Relaxed structures from a DFT study of Cu at the coincidence interface of Ir(111) with N-terminated wurtzite AlN(000-1)

They can include metastable forms and reference structures, such as a clean host or a free molecule. Learned potentials proposed many of the starting structures, and made any amorphous part.

A slab (Al36CuIr69N36, net moment 5.9 μB), relaxed in r2SCAN with the first 30 atoms held:
142
Lattice="8.1561 4.7089 0 -8.1561 4.7089 0 0 0 34.36" pbc="T T F"
N -0.908 1.564 13.789
N -3.626 3.134 13.798
N 1.811 3.134 13.798
N -3.626 6.273 13.789
N 1.811 6.273 13.789
N -0.908 7.843 13.798
N -6.345 4.703 13.885
N -0.908 4.703 13.885
N 4.53 4.703 13.885
Al -2.703 1.592 14.441
Al 2.735 1.592 14.441
Al 0.014 3.104 14.441
Al -2.753 4.704 14.441
Al 2.684 4.704 14.441
Al 8.121 4.704 14.441
Al 0.016 6.301 14.441
Al -2.704 7.813 14.441
Al 2.733 7.813 14.441
Ir -2.273 2.333 16.893
Ir 3.165 2.333 16.893
Ir 0.44 2.362 16.893
Ir -6.345 4.703 16.882
Ir -3.609 4.707 16.893
Ir -0.908 4.703 16.882
Ir 1.828 4.707 16.893
Ir 4.53 4.703 16.882
Ir 7.265 4.707 16.893
Ir 0.446 7.042 16.893
Ir -2.278 7.071 16.893
Ir 3.159 7.071 16.893
N -2.717 1.568 6.5
N -5.436 6.277 6.5
N 0.001 6.277 6.5
N 0.001 3.136 6.635
N -2.719 4.707 6.635
N 2.718 4.707 6.635
N -2.718 7.845 6.635
N 2.72 7.845 6.635
N 0 9.415 6.635
Al -0.979 1.567 6.965
Al -3.588 3.074 6.965
Al 1.85 3.074 6.965
Al -6.307 4.769 6.957
Al -0.869 4.769 6.957
Al 4.568 4.769 6.956
Al -3.697 6.276 6.965
Al 1.74 6.276 6.965
Al -0.869 7.783 6.965
N -0.892 1.565 8.91
N -3.633 3.148 8.908
N 1.804 3.148 8.908
N -6.352 4.691 8.896
N -0.915 4.691 8.896
N 4.522 4.691 8.896
N -3.61 6.274 8.91
N 1.827 6.274 8.91
N -0.915 7.857 8.908
Al -5.441 6.271 9.41
Al -0.004 6.271 9.41
Al 5.434 6.271 9.41
Al -0.003 3.139 9.451
Al 5.435 3.139 9.451
Al -2.715 4.704 9.451
Al 2.722 4.704 9.451
Al 2.716 7.848 9.451
Al 0.004 9.413 9.451
N -5.443 6.267 11.34
N -0.006 6.267 11.341
N 5.431 6.266 11.34
N -5.442 3.142 11.362
N -0.005 3.143 11.362
N 5.433 3.142 11.362
N -2.711 4.703 11.362
N 2.727 4.703 11.362
N 0.008 9.412 11.362
Al -0.91 1.565 11.893
Al -3.625 3.132 11.898
Al 1.813 3.132 11.898
Al -6.343 4.706 11.927
Al -0.906 4.706 11.927
Al 4.531 4.706 11.927
Al -3.628 6.274 11.893
Al 1.809 6.274 11.893
Al -0.906 7.841 11.898
Ir -0.908 1.564 19.11
Ir 1.82 1.557 19.095
Ir -4.997 3.91 19.09
Ir -2.27 3.931 19.091
Ir 0.44 3.912 19.094
Ir 3.169 3.93 19.095
Ir 5.879 3.912 19.09
Ir -3.629 6.273 19.11
Ir -0.899 6.267 19.091
Ir 1.809 6.27 19.11
Ir 4.54 6.267 19.091
Ir 0.45 8.638 19.091
Ir 0.457 0.782 21.317
Ir -3.626 3.133 21.295
Ir -0.916 3.138 21.317
Ir 1.812 3.134 21.289
Ir 4.526 3.137 21.317
Ir -4.984 5.478 21.315
Ir -2.261 5.493 21.311
Ir 0.452 5.482 21.315
Ir 3.178 5.495 21.318
Ir 5.889 5.48 21.307
Ir -0.907 7.843 21.296
Ir 1.804 7.847 21.309
Ir 0.454 2.349 23.54
Ir -2.268 2.351 23.536
Ir 3.173 2.35 23.539
Ir -6.344 4.701 23.517
Ir -3.627 4.699 23.539
Ir -0.909 4.706 23.516
Ir 1.811 4.705 23.539
Ir 4.534 4.705 23.515
Ir 7.247 4.701 23.538
Ir -2.261 7.06 23.54
Ir 0.449 7.061 23.538
Ir 3.175 7.06 23.539
Ir 1.816 1.568 25.717
Ir 0.457 3.92 25.719
Ir 3.169 3.917 25.713
Ir -0.916 1.558 25.752
Ir -4.956 3.907 25.778
Ir -2.291 3.899 25.765
Ir 5.918 3.904 25.777
Ir -3.605 6.266 25.753
Ir -0.901 6.304 25.777
Ir 1.816 6.293 25.753
Ir 4.532 6.305 25.77
Ir 0.423 8.614 25.765
Ir -2.23 5.433 27.844
Ir 1.773 7.893 27.846
Ir 0.49 0.796 27.866
Ir -0.881 3.144 27.871
Ir 4.472 3.148 27.867
Ir 3.165 5.429 27.864
Ir -4.991 5.543 27.877
Ir 0.491 5.47 27.879
Ir 5.861 5.495 27.852
Cu 1.799 3.132 28.03

A slab (Al36CuIr69N36, net moment 4.9 μB), relaxed in r2SCAN with the first 30 atoms held:
142
Lattice="8.1561 4.7089 0 -8.1561 4.7089 0 0 0 34.36" pbc="T T F"
N -0.908 1.564 13.789
N -3.626 3.134 13.798
N 1.811 3.134 13.798
N -3.626 6.273 13.789
N 1.811 6.273 13.789
N -0.908 7.843 13.798
N -6.345 4.703 13.885
N -0.908 4.703 13.885
N 4.53 4.703 13.885
Al -2.703 1.592 14.441
Al 2.735 1.592 14.441
Al 0.014 3.104 14.441
Al -2.753 4.704 14.441
Al 2.684 4.704 14.441
Al 8.121 4.704 14.441
Al 0.016 6.301 14.441
Al -2.704 7.813 14.441
Al 2.733 7.813 14.441
Ir -2.273 2.333 16.893
Ir 3.165 2.333 16.893
Ir 0.44 2.362 16.893
Ir -6.345 4.703 16.882
Ir -3.609 4.707 16.893
Ir -0.908 4.703 16.882
Ir 1.828 4.707 16.893
Ir 4.53 4.703 16.882
Ir 7.265 4.707 16.893
Ir 0.446 7.042 16.893
Ir -2.278 7.071 16.893
Ir 3.159 7.071 16.893
Cu 8.134 4.719 4.668
N -2.712 1.567 6.49
N -5.44 6.275 6.489
N 0.001 6.282 6.49
N 0 9.416 6.476
N 0.001 3.133 6.637
N -2.719 4.707 6.631
N 2.719 4.707 6.634
N -2.715 7.846 6.635
N 2.717 7.847 6.636
Al -0.966 1.547 6.965
Al -3.587 3.072 6.966
Al 1.851 3.073 6.969
Al -6.331 4.769 6.955
Al -0.868 4.772 6.958
Al 4.568 4.771 6.961
Al -3.7 6.276 6.967
Al 1.74 6.275 6.97
Al -0.857 7.804 6.961
N -0.893 1.561 8.905
N -3.632 3.147 8.908
N 1.805 3.146 8.91
N -6.355 4.694 8.891
N -0.914 4.692 8.896
N 4.524 4.692 8.898
N -3.612 6.274 8.909
N 1.826 6.275 8.911
N -0.911 7.859 8.902
Al -5.442 3.144 9.448
Al -0.005 3.135 9.448
Al -2.715 4.704 9.449
Al -5.442 6.266 9.414
Al -0.006 6.274 9.412
Al 5.438 6.271 9.413
Al -2.716 7.847 9.447
Al 2.723 4.704 9.451
Al 0.004 9.413 9.452
N -5.443 6.267 11.343
N -0.006 6.266 11.342
N 5.431 6.267 11.343
N -5.442 3.143 11.361
N -0.005 3.142 11.361
N 5.433 3.142 11.36
N -2.711 4.703 11.361
N 2.727 4.703 11.362
N 0.008 9.412 11.363
Al -0.91 1.565 11.892
Al -3.625 3.132 11.897
Al 1.812 3.132 11.898
Al -6.343 4.706 11.927
Al -0.906 4.706 11.925
Al 4.532 4.706 11.926
Al -3.628 6.274 11.892
Al 1.809 6.274 11.892
Al -0.906 7.841 11.898
Ir -0.909 1.563 19.11
Ir 1.82 1.558 19.092
Ir -4.997 3.912 19.091
Ir -2.269 3.93 19.093
Ir 0.44 3.912 19.091
Ir 3.168 3.93 19.093
Ir 5.877 3.912 19.091
Ir -3.628 6.272 19.11
Ir -0.898 6.267 19.093
Ir 1.809 6.272 19.11
Ir 4.539 6.267 19.093
Ir 0.45 8.639 19.093
Ir 0.455 0.785 21.32
Ir -3.628 3.134 21.294
Ir -0.916 3.139 21.311
Ir 1.809 3.134 21.294
Ir 4.521 3.139 21.311
Ir -4.988 5.48 21.31
Ir -2.264 5.494 21.32
Ir 0.449 5.48 21.31
Ir 3.173 5.494 21.32
Ir 5.886 5.48 21.31
Ir -0.909 7.843 21.294
Ir 1.803 7.848 21.311
Ir -2.269 2.353 23.531
Ir 0.454 2.353 23.541
Ir 3.169 2.353 23.531
Ir -6.343 4.703 23.516
Ir -3.63 4.702 23.541
Ir -0.906 4.703 23.516
Ir 1.807 4.702 23.541
Ir 4.531 4.703 23.516
Ir 7.244 4.702 23.541
Ir -2.264 7.062 23.541
Ir 0.45 7.062 23.531
Ir 3.173 7.062 23.541
Ir -0.897 1.563 25.747
Ir -2.291 3.9 25.748
Ir 3.147 3.9 25.749
Ir -3.615 6.271 25.747
Ir 1.822 6.271 25.747
Ir 0.428 8.609 25.748
Ir 1.818 1.592 25.752
Ir -4.965 3.909 25.774
Ir 0.473 3.909 25.774
Ir 5.91 3.908 25.774
Ir -0.9 6.302 25.751
Ir 4.537 6.301 25.751
Ir 0.525 0.727 27.827
Ir -2.192 5.435 27.828
Ir 3.244 5.435 27.828
Ir -1.003 3.127 27.858
Ir 4.436 3.127 27.858
Ir -5.007 5.585 27.862
Ir 0.429 5.585 27.863
Ir 5.867 5.586 27.863
Ir 1.717 7.835 27.858

A slab (Al36CuIr68N36, net moment 5.9 μB), relaxed in r2SCAN with the first 30 atoms held:
141
Lattice="8.1561 4.7089 0 -8.1561 4.7089 0 0 0 34.36" pbc="T T F"
N -0.908 1.564 13.789
N -3.626 3.134 13.798
N 1.811 3.134 13.798
N -3.626 6.273 13.789
N 1.811 6.273 13.789
N -0.908 7.843 13.798
N -6.345 4.703 13.885
N -0.908 4.703 13.885
N 4.53 4.703 13.885
Al -2.703 1.592 14.441
Al 2.735 1.592 14.441
Al 0.014 3.104 14.441
Al -2.753 4.704 14.441
Al 2.684 4.704 14.441
Al 8.121 4.704 14.441
Al 0.016 6.301 14.441
Al -2.704 7.813 14.441
Al 2.733 7.813 14.441
Ir -2.273 2.333 16.893
Ir 3.165 2.333 16.893
Ir 0.44 2.362 16.893
Ir -6.345 4.703 16.882
Ir -3.609 4.707 16.893
Ir -0.908 4.703 16.882
Ir 1.828 4.707 16.893
Ir 4.53 4.703 16.882
Ir 7.265 4.707 16.893
Ir 0.446 7.042 16.893
Ir -2.278 7.071 16.893
Ir 3.159 7.071 16.893
N -2.717 1.569 6.5
N -5.436 6.278 6.5
N 0.001 6.277 6.5
N 0.001 3.136 6.635
N -2.719 4.707 6.635
N 2.718 4.707 6.635
N -2.718 7.845 6.635
N 2.72 7.845 6.635
N 0 9.416 6.635
Al -0.978 1.567 6.966
Al -3.588 3.074 6.965
Al 1.849 3.074 6.965
Al -6.307 4.77 6.956
Al -0.869 4.77 6.956
Al 4.568 4.77 6.956
Al -3.697 6.276 6.966
Al 1.74 6.276 6.966
Al -0.869 7.783 6.965
N -0.892 1.565 8.91
N -3.633 3.148 8.908
N 1.804 3.148 8.908
N -6.352 4.691 8.896
N -0.915 4.691 8.896
N 4.522 4.691 8.896
N -3.61 6.274 8.91
N 1.827 6.274 8.91
N -0.915 7.857 8.908
Al -5.441 6.271 9.41
Al -0.003 6.271 9.41
Al 5.434 6.271 9.41
Al -0.003 3.139 9.451
Al 5.435 3.139 9.451
Al -2.715 4.704 9.451
Al 2.722 4.704 9.451
Al 2.716 7.848 9.451
Al 0.004 9.413 9.451
N -5.443 6.267 11.341
N -0.006 6.267 11.341
N 5.431 6.267 11.34
N -5.442 3.142 11.362
N -0.005 3.143 11.362
N 5.432 3.143 11.362
N -2.711 4.703 11.362
N 2.727 4.703 11.362
N 0.008 9.412 11.362
Al -0.91 1.565 11.893
Al -3.625 3.132 11.898
Al 1.813 3.132 11.898
Al -6.343 4.706 11.927
Al -0.906 4.706 11.927
Al 4.531 4.706 11.927
Al -3.628 6.274 11.893
Al 1.809 6.274 11.893
Al -0.906 7.841 11.898
Ir -0.911 1.561 19.108
Ir 1.819 1.556 19.093
Ir -4.998 3.912 19.091
Ir -2.271 3.928 19.09
Ir 0.439 3.909 19.089
Ir 3.166 3.93 19.092
Ir 5.875 3.911 19.094
Ir -3.63 6.273 19.109
Ir -0.9 6.265 19.093
Ir 1.808 6.273 19.109
Ir 4.537 6.265 19.093
Ir 0.449 8.638 19.095
Ir 0.456 0.787 21.315
Ir -3.63 3.13 21.296
Ir -0.918 3.139 21.307
Ir 1.808 3.13 21.295
Ir 4.515 3.139 21.314
Ir -4.982 5.476 21.321
Ir -2.266 5.487 21.308
Ir 0.451 5.475 21.308
Ir 3.167 5.488 21.32
Ir 5.885 5.483 21.315
Ir -0.911 7.847 21.294
Ir 1.806 7.848 21.314
Ir -2.27 2.352 23.547
Ir 0.45 2.35 23.544
Ir 3.161 2.354 23.542
Ir -6.351 4.703 23.519
Ir -3.636 4.702 23.539
Ir -0.911 4.699 23.508
Ir 1.813 4.702 23.537
Ir 4.529 4.703 23.52
Ir 7.244 4.701 23.533
Ir -2.271 7.058 23.526
Ir 0.452 7.06 23.527
Ir 3.175 7.061 23.542
Ir -2.283 3.921 25.744
Ir 0.459 3.921 25.743
Ir 5.902 3.903 25.726
Ir -3.649 6.255 25.746
Ir -0.91 6.291 25.702
Ir 1.831 6.256 25.747
Ir 0.431 8.611 25.726
Ir -0.909 1.587 25.756
Ir 1.79 1.61 25.786
Ir -4.964 3.916 25.783
Ir 3.139 3.914 25.78
Ir 4.546 6.32 25.789
Ir 0.422 0.627 27.843
Cu -0.907 3.147 27.846
Ir 5.917 5.338 27.845
Ir -5.059 5.51 27.841
Ir 3.237 5.496 27.84
Ir -2.165 5.601 27.838
Ir 0.343 5.609 27.84
Ir 4.606 3.095 27.852
Ir 1.722 7.805 27.853
